First-principles data

Ni₃Si [Pm3̄m], Ag diffusing by the vacancy mechanism, occupying the Ni lattice site, associated with a missing Ni atom by r2SCAN (remark: not checked against measurements; an upper bound; activation energies built on it missed their lab check) -> migration energy for three-dimensional diffusion 1.30 eV, highest transition-state energy among the impurity hops, referenced to the ground-state impurity–vacancy complex 0.52 eV
Os [P63/mmc], Cr migration by the vacancy mechanism, on Os's site, paired with a vacancy of Os by PBEsol on r2SCAN geometries (remark: not checked against measurements) -> in-plane migration barrier, (001) plane 3.05 eV, upper bound on the barrier to 3D long-range migration, Em 3.07 eV, highest transition-state energy among the impurity hops, referenced to the ground-state impurity–vacancy complex 2.17 eV, binding energy of the solute–vacancy pair (positive values mean binding) -0.04 eV
Ti₅Si₃ [P6₃/mcm], Os diffusing interstitially by r2SCAN (remark: not checked against measurements; a lower, disordered structure isn't counted) -> energy barrier for migration parallel to [001] 0.11 eV, migration energy for three-dimensional diffusion 2.92 eV, dissolution energy of Os at the rate-limiting saddle point (reference: bulk osmium) 1.92 eV
WC [P6̄m2], Cd diffusing by the vacancy mechanism, occupying the W lattice site, associated with a missing W atom by PBEsol on r2SCAN geometries (remark: not checked against measurements; activation energies built on it missed their lab check) -> in-plane migration barrier, (001) plane 4.25 eV, upper bound on the barrier to 3D long-range migration, Em 4.44 eV, highest transition-state energy among the impurity hops, referenced to the ground-state impurity–vacancy complex 2.13 eV
RuSi [Pm-3m], Cd migration by the vacancy mechanism, on Ru's site, paired with a vacancy of Ru by r2SCAN (remark: not checked against measurements; activation energies built on it missed their lab check) -> migration energy for three-dimensional diffusion 3.64 eV, highest transition-state energy among the impurity hops, referenced to the ground-state impurity–vacancy complex 3.64 eV
alpha-quartz GeO₂, In diffusing interstitially, path: the lowest for long-range travel along one line, charge +3 by r2SCAN (remark: an unconfirmed saddle; not checked against measurements) -> migration energy barrier 0.44 eV
zircon-type HfSiO₄, Pd diffusing interstitially, path: the lowest for long-range travel along one line, charge +2 by r2SCAN (remark: not checked against measurements) -> migration energy barrier 0.88 eV, activation volume for migration (positive when the barrier increases with pressure) 0.2 Å^3, strain derivative of the migration barrier for biaxial strain in the (001) plane (tensile positive) -36 meV/%, strain derivative of the migration barrier for uniaxial stress along [100] (tensile strain positive) -17 meV/%
TaN [P6̄2m], Ni diffusing interstitially by PBEsol on r2SCAN geometries (remark: not checked against measurements) -> energy barrier for migration parallel to [001] 1.70 eV, migration energy for three-dimensional diffusion 2.85 eV
WN [Pm3̄m], Be diffusing interstitially by r2SCAN (remark: not checked against measurements) -> migration energy for three-dimensional diffusion 6.11 eV, dissolution energy of Be at the rate-limiting saddle point (reference: bulk beryllium) 5.06 eV
diffusion of the pair of substitutional P and a vacancy on Al sites along the Σ5 (310)[001] symmetric tilt grain boundary in θ-CuAl2 by r2SCAN (remark: not checked against measurements) -> migration activation energy Ea,m parallel to [001] 1.63 eV, migration activation energy Ea,m parallel to [13̄0] 2.25 eV, lowest-direction migration energy relative to bulk 0.71 eV, migration barrier in the easiest direction minus the bulk's, plus the segregation energy -0.68 eV
diffusion of the interstitial C in bulk C54 TiSi2 by rev-vdW-DF2 (remark: the same calculation in r2SCAN missed its lab check) -> activation energy for migration 0.85 eV
TiB₂ [P6/mmm], Pt diffusing interstitially by RPBE on r2SCAN geometries (remark: not checked against measurements) -> in-plane migration barrier, (001) plane 2.27 eV, migration energy for three-dimensional diffusion 3.10 eV, E_int − E_min, with E_int for the true interstitial and E_min for the lowest-energy form, on a host site 1.81 eV, Em for the direct interstitial mechanism, solute never residing on a host site 0.46 eV
AlV₂C [P6₃/mmc], Ir diffusing by the vacancy mechanism, occupying the Al lattice site, associated with a missing Al atom by optB86b-vdW on r2SCAN geometries (remark: not checked against measurements; activation energies built on it missed their lab check) -> in-plane migration barrier, (001) plane 1.10 eV, highest transition-state energy among the impurity hops, referenced to the ground-state impurity–vacancy complex 1.10 eV
diffusion of the interstitial H along the coincidence interface of RuAl(110) with Ti-terminated TiN(111), periodic interface cell with 13:21 surface cells, 11.3° between the lattices, TiN strain 1.7% × -1.2% by PBEsol (remark: the same calculation in r2SCAN missed its lab check; an idealized interface) -> migration activation energy Ea,m parallel to [001] 0.69 eV, migration activation energy Ea,m parallel to [11̄0] 0.69 eV, lowest-direction migration energy relative to bulk 0.51 eV, migration barrier in the easiest direction minus the bulk's, plus the segregation energy -0.15 eV
Al3Sc [Pm-3m], Sb migration by the vacancy mechanism, on Al's site, paired with a vacancy of Al by optB86b-vdW on r2SCAN geometries (remark: not checked against measurements; activation energies built on it missed their lab check) -> migration energy for three-dimensional diffusion 1.09 eV, highest transition-state energy among the impurity hops, referenced to the ground-state impurity–vacancy complex 0.93 eV
in-plane migration of the B interstitial along the Σ3 (112)[11̄0] symmetric tilt boundary of CsCl-structure RhAl by RPBE (remark: not checked against measurements) -> migration activation energy Ea,m parallel to [11̄0] 1.29 eV, migration activation energy Ea,m parallel to [111̄] 1.55 eV, lowest-direction migration energy relative to bulk 0.70 eV, migration barrier in the easiest direction minus the bulk's, plus the segregation energy -1.29 eV
ZrSi2 [Cmcm], Bi migration by the vacancy mechanism, on Si's site, paired with a vacancy of Si, axes c < a < b by r2SCAN (remark: not checked against measurements; activation energies built on it missed their lab check) -> energy barrier for migration parallel to [100] 1.06 eV, upper bound on the migration barrier within the (010) plane 1.08 eV, upper bound on the barrier to 3D long-range migration, Em 2.74 eV, highest transition-state energy among the impurity hops, referenced to the ground-state impurity–vacancy complex 0.45 eV
MoP [P6̄m2], Rh diffusing by the vacancy mechanism, occupying the P lattice site, associated with a missing P atom by PBEsol on r2SCAN geometries (remark: not checked against measurements; an upper bound; activation energies built on it missed their lab check) -> in-plane migration barrier, (001) plane 1.92 eV, upper bound on the barrier to 3D long-range migration, Em 3.56 eV, highest transition-state energy among the impurity hops, referenced to the ground-state impurity–vacancy complex 1.23 eV
RhSi [Pnma], Mn diffusing by the vacancy mechanism, Rh sublattice, paired with V_Rh, lattice parameters b < a < c by RPBE on r2SCAN geometries (remark: not checked against measurements; an upper bound; activation energies built on it missed their lab check) -> energy barrier for migration parallel to [010] 2.60 eV, upper bound on the migration barrier within the (001) plane 2.79 eV, upper bound on the barrier to 3D long-range migration, Em 3.18 eV, highest transition-state energy among the impurity hops, referenced to the ground-state impurity–vacancy complex 2.05 eV
diffusion of the pair of substitutional C and a vacancy on N sites along the Σ5 (310)[001] symmetric tilt grain boundary in rock-salt TiN by PBEsol (remark: not checked against measurements) -> migration activation energy Ea,m parallel to [001] 3.30 eV, migration activation energy Ea,m parallel to [13̄0] 3.44 eV, lowest-direction migration energy relative to bulk -1.12 eV, migration barrier in the easiest direction minus the bulk's, plus the segregation energy -1.59 eV
diffusion of the interstitial C along the coincidence interface of Al3Sc(111) with N-terminated TiN(111), periodic interface cell with 1:4 surface cells, 0° between the lattices, TiN strain -3.4% × -3.4% by r2SCAN (remark: this method missed its lab check; an idealized interface) -> migration activation energy Ea,m parallel to [101̄] 1.11 eV, migration activation energy Ea,m parallel to [1̄21̄] 1.11 eV, lowest-direction migration energy relative to bulk -0.87 eV, migration barrier in the easiest direction minus the bulk's, plus the segregation energy -0.99 eV